Calculated properties

With PBE0-D3(BJ) on r2SCAN+rVV10 geometries, we obtain for one N2 molecule in Si₅₂N₅₆H₁₆ model of Si-rich a-SiN:H with 13% hydrogen content (in the limiting constriction of one cell, whose centre lies 1.81 Å from the nearest atom of the undistorted network, shortest contact 2.21 Å for N···N) (remark: not checked against measurements; the glass is a bond-switching model; for the intact gas, which may also react with the glass; the gas reacts beyond the saddle; the gas is partly an ion, which semilocal DFT favours) a bottleneck energy of the easiest permeation path through the glass, relative to the permeant in vacuum of 4.31 eV and a diffusion barrier (highest point on the lowest-barrier path through the glass, relative to the lowest-energy site) of 4.49 eV.
Calculations on one Kr atom in amorphous Y₂Si₂O₇ network (at one cell's bottleneck, in a ring of 4 Y, 2 Si and 6 O atoms, centred 1.39 Å from the nearest atom of the undisturbed glass, closest contact Kr to O 2.71 Å) with r2SCAN on r2SCAN+rVV10 geometries (remark: not checked against measurements; a learned potential made the glass; bonds of the glass change; a lower path may be missing) yield a bottleneck energy of the easiest permeation path through the glass, relative to the permeant in vacuum of 5.12 eV and a diffusion barrier (highest point on the lowest-barrier path through the glass, relative to the lowest-energy site) of 3.87 eV.
Calculations on one He atom in amorphous SnO₂ network (at one cell's bottleneck, in a ring of 4 Sn and 4 O atoms, centred 1.54 Å from the nearest atom of the undisturbed glass, closest contact He to O 1.95 Å) with rev-vdW-DF2 on r2SCAN+rVV10 geometries (remark: not checked against measurements; a learned potential made the glass; bonds of the glass change) yield a bottleneck energy of the easiest permeation path through the glass, relative to the permeant in vacuum of 1.66 eV and a diffusion barrier (highest point on the lowest-barrier path through the glass, relative to the lowest-energy site) of 1.08 eV.
Calculations on one HCl molecule in amorphous TiSi₂O₆ network (at one cell's bottleneck, in a ring of 3 Ti, 4 Si and 7 O atoms, centred 2.14 Å from the nearest atom of the undisturbed glass, closest contact H to O 1.67 Å) with r2SCAN+rVV10 (remark: not checked against measurements; a learned potential made the glass; for the intact gas, which may also react with the glass) yield a bottleneck energy of the easiest permeation path through the glass, relative to the permeant in vacuum of 1.03 eV, a diffusion barrier (highest point on the lowest-barrier path through the glass, relative to the lowest-energy site) of 1.55 eV and a zero-point energy (ZPE) correction to the energy barrier for permeation of 0.08 eV.
With r2SCAN on r2SCAN+rVV10 geometries, we obtain for one H2 molecule in amorphous HfAl₂O₅ network (remark: not checked against measurements; a learned potential made the glass; for the intact gas, which may also react with the glass; may be too low, as a cell with no path isn't counted; in some cells one of the path's saddles is unconfirmed, so the barrier may be too low) a median permeation activation energy E_P (4 cells, maximum along the most favorable pathway through the glass, measured from the free gas) of 1.77 eV and a migration barrier from the lowest-energy site to the highest saddle point on the most favorable path through the glass, median across 4 simulation cells of 1.40 eV.
Calculations on one Ne atom in amorphous GeSe₂ network (at one cell's bottleneck, in a ring of 10 Ge and 10 Se atoms, centred 2.5 Å from the nearest atom of the undisturbed glass, closest contact Ne to Se 2.78 Å) with rev-vdW-DF2 on r2SCAN+rVV10 geometries (remark: not checked against measurements; a learned potential made the glass) yield a bottleneck energy of the easiest permeation path through the glass, relative to the permeant in vacuum of 0.24 eV and a diffusion barrier (highest point on the lowest-barrier path through the glass, relative to the lowest-energy site) of 0.31 eV.
With r2SCAN+rVV10, we obtain for one Kr atom in amorphous GeS2 (at one cell's bottleneck, centred 2.32 Å from the nearest atom of the undisturbed glass, closest contact Kr to S 3.10 Å) (remark: not checked against measurements; a learned potential made the glass) a bottleneck energy of the easiest permeation path through the glass, relative to the permeant in vacuum of 0.66 eV, a diffusion barrier (highest point on the lowest-barrier path through the glass, relative to the lowest-energy site) of 0.99 eV and a zero-point energy (ZPE) correction to the energy barrier for permeation of 0.01 eV.
Calculations on one Ne atom in amorphous Al2SiO5 (at one cell's bottleneck, in a ring of 4 Al, 2 Si and 6 O atoms, centred 1.86 Å from the nearest atom of the undisturbed glass, closest contact Ne to O 2.25 Å) with PBE0-D3(BJ) on r2SCAN+rVV10 geometries (remark: not checked against measurements; a learned potential made the glass) yield a bottleneck energy of the easiest permeation path through the glass, relative to the permeant in vacuum of 1.77 eV and a diffusion barrier (highest point on the lowest-barrier path through the glass, relative to the lowest-energy site) of 1.76 eV.
Calculations on one triplet O2 molecule in amorphous ZrO₂ network (at one cell's bottleneck, in a ring of 4 Zr and 4 O atoms, centred 1.69 Å from the nearest atom of the undisturbed glass, closest contact O to O 2.18 Å) with r2SCAN on r2SCAN+rVV10 geometries (remark: not checked against measurements; a learned potential made the glass; bonds of the glass change; the search can miss sites where the gas takes an electron or reacts; for the intact gas, which may also react with the glass; the gas is partly an ion, which semilocal DFT favours; some of the gas's spin passes to the glass; a lower path may be missing) yield a bottleneck energy of the easiest permeation path through the glass, relative to the permeant in vacuum of 4.37 eV and a diffusion barrier (highest point on the lowest-barrier path through the glass, relative to the lowest-energy site) of 3.24 eV.
With rev-vdW-DF2 on r2SCAN+rVV10 geometries, we obtain for one CO2 molecule in B-doped silica glass with B/Si = 4/15 (simulated as Si₃₀B₈O₇₂) (at one cell's bottleneck, in a ring of 6 Si, 2 B and 8 O atoms, centred 1.98 Å from the nearest atom of the undisturbed glass, closest contact C to O 2.32 Å) (remark: not checked against measurements; the glass is a bond-switching model) a bottleneck energy of the easiest permeation path through the glass, relative to the permeant in vacuum of 0.83 eV and a diffusion barrier (highest point on the lowest-barrier path through the glass, relative to the lowest-energy site) of 1.26 eV.
Calculations on one He atom in a-SiOₓ (x = 1.75, Si₄₀O₇₀ model) (at one cell's bottleneck, in a ring of 10 Si and 9 O atoms, centred 2.19 Å from the nearest atom of the undisturbed glass, closest contact He to O 2.36 Å) with rev-vdW-DF2 on r2SCAN+rVV10 geometries (remark: not checked against measurements; the glass is a bond-switching model) yield a bottleneck energy of the easiest permeation path through the glass, relative to the permeant in vacuum of 0.32 eV and a diffusion barrier (highest point on the lowest-barrier path through the glass, relative to the lowest-energy site) of 0.37 eV.
With PBE0-D3(BJ) on r2SCAN+rVV10 geometries, we obtain for one NO molecule in SiO₂ (amorphous, ordinary density, from bond switching) (at one cell's bottleneck, in a ring of 7 Si and 7 O atoms, centred 2.37 Å from the nearest atom of the undisturbed glass, closest contact N to O 2.50 Å) (remark: not checked against measurements; the glass is a bond-switching model; the search can miss sites where the gas takes an electron or reacts; one of the path's saddles is unconfirmed, so the barrier may be too low) a bottleneck energy of the easiest permeation path through the glass, relative to the permeant in vacuum of 0.42 eV and a diffusion barrier (highest point on the lowest-barrier path through the glass, relative to the lowest-energy site) of 0.69 eV.
Calculations on one HF molecule in amorphous As₂Se₃ network (at the bottleneck of one simulation cell, centered 2.54 Å from the nearest atom of the unperturbed glass, shortest guest–host contact H···Se 2.44 Å) with PBE0-D3(BJ) on r2SCAN+rVV10 geometries (remark: not checked against measurements; a learned potential made the glass) yield a bottleneck energy of the easiest permeation path through the glass, relative to the permeant in vacuum of 0.06 eV and a diffusion barrier (highest point on the lowest-barrier path through the glass, relative to the lowest-energy site) of 0.55 eV.